Computed values

Within r2SCAN, an V atom occupying an Ti site in amorphous Ti$_{42}$Si$_{8}$N$_{50}$ (mean over sites) (remark: a learned potential made the glass) is found to have a Bader partial charge of vanadium of 1.46 e, a V Bader volume of 9.7 Å^3, a V magmom of 1.40 μB and a nearest-neighbour distance from V of 1.97 Å. Within r2SCAN, vanadium diffusing by the vacancy mechanism in ruthenium monosilicide (Pm$\bar{3}$m, #221) (on Si's site, paired with a vacancy of Si) is found to have a Q$_{Bader}$(V), lowest-energy state of 1.24 e, a local magnetic moment on V in the most stable configuration of 0 μB, a relaxation volume in the lowest-energy state of -4.2 Å^3, a shortest V–Ru interatomic distance in the most stable configuration of 2.52 Å and a shortest V–Si interatomic distance in the most stable configuration of 2.88 Å. Within r2SCAN, interstitial vanadium diffusion in tantalum(IV) carbide (Fm$\bar{3}$m, #225) is found to have a Bader atomic charge of vanadium in the transition-state configuration of 0.93 e, a m_V at the TS of 0 μB, a relaxation volume at the saddle point of 20.0 Å^3, a d$_{min}$(V-C) at the TS of 1.88 Å and a d$_{min}$(V-Ta) at the TS of 2.07 Å. V on Ru's site in Ru2Al3 (I4/mmm) was studied in r2SCAN, where its partial charge on vanadium from Bader analysis equals 0.56 e, its μ(V) equals 1.20 μB, its V$_{rel}$ equals 3.7 Å^3, its nearest V–Ru separation equals 2.41 Å and its nearest V–Al separation equals 2.65 Å.